DFT results

orthorhombic Nb2ZrAs in Cmcm was studied in r²SCAN, where its As 4p electron count per atom (filled states) equals 3.6 and its As 4p-band center vs. E_F (occupied states) equals -4.51 eV.

In3GeO6 in Cmc21 was studied in r²SCAN, where its In 5s electron count per atom (filled states) equals 0.7, its In 5s-band center vs. E_F (occupied states) equals -7.65 eV, its In 5p electron count per atom (filled states) equals 0.7, its In 5p-band center vs. E_F (occupied states) equals -6.73 eV, its Ge 4s electron count per atom (filled states) equals 0.6 and its Ge 4s-band center vs. E_F (occupied states) equals -10.72 eV.

Y2Pt3AuAl4 in P-4m2 was studied in r²SCAN, where its Y 4d electron count per atom (filled states) equals 1.9, its Y 4d-band center vs. E_F (occupied states) equals -2.47 eV, its Pt 5d electron count per atom (filled states) equals 9.1, its Pt 5d-band center vs. E_F (occupied states) equals -3.86 eV, its Au 5d electron count per atom (filled states) equals 9.6 and its Au 5d-band center vs. E_F (occupied states) equals -5.62 eV.

rhombohedral CeOI2 in R3m was studied in r2SCAN+rVV10, where its I 5p electron count per atom (filled states) equals 5.1 and its DOS-weighted average of E − E_VBM over occupied I 5p states equals -1.99 eV.

tetragonal Ag2EuSrTe2F2 in P4mm was studied in r²SCAN, where its Ag 4d electron count per atom (filled states) equals 9.8, its DOS-weighted average of E − E_VBM over occupied Ag 4d states equals -5.37 eV, its Eu 5d electron count per atom (filled states) equals 0.9, its DOS-weighted average of E − E_VBM over occupied Eu 5d states equals -5.12 eV, its Eu 4f electron count per atom (filled states) equals 7.0 and its DOS-weighted average of E − E_VBM over occupied Eu 4f states equals -0.10 eV.

Within r²SCAN, tetragonal TaZrTlO6 in P42nm is found to have a Tl 6s electron count per atom (filled states) of 0.7, a DOS-weighted average of E − E_VBM over occupied Tl 6s states of -5.76 eV, a Tl 6p electron count per atom (filled states) of 0.7, a DOS-weighted average of E − E_VBM over occupied Tl 6p states of -3.48 eV, a Zr 4d electron count per atom (filled states) of 1.7 and a DOS-weighted average of E − E_VBM over occupied Zr 4d states of -3.30 eV.

Within r²SCAN, cubic FeV3 in Pm-3n is found to have a V 3d electron count per atom (filled states) of 4.0, a V 3d-band center vs. E_F (occupied states) of -1.70 eV, a Fe 3d electron count per atom (filled states) of 6.8 and a Fe 3d-band center vs. E_F (occupied states) of -2.21 eV.

Within r²SCAN, NaNb2O4(PO4) in P212121 is found to have a Nb 4d electron count per atom (filled states) of 2.5, a DOS-weighted average of E − E_VBM over occupied Nb 4d states of -3.66 eV, a P 3p electron count per atom (filled states) of 1.0, a DOS-weighted average of E − E_VBM over occupied P 3p states of -5.08 eV, an O 2p electron count per atom (filled states) of 4.9 and a DOS-weighted average of E − E_VBM over occupied O 2p states of -2.46 eV.